Compound; Theory; Result
Fd-3m NdMg2(111) on R-3m Bi2Se3(0001); r2SCAN+rVV10; "shortest nearest-neighbor distance across the interface 2.46 Å; interface dipole barrier -1.84 eV"
Fd-3m C(111) on F-43m BAs(111)B; r2SCAN+rVV10; shortest nearest-neighbor distance across the interface 1.61 Å
Cmcm YGe(111)/R-3m Ba3Nb2O8(01-15); r2SCAN+rVV10; "shortest nearest-neighbor distance across the interface 2.07 Å; interface dipole barrier 0.740 eV"
P-31m Ta2N(0001)/R3m MoS2(0001); r2SCAN+rVV10; "shortest nearest-neighbor distance across the interface 2.46 Å; interface dipole barrier -0.0632 eV"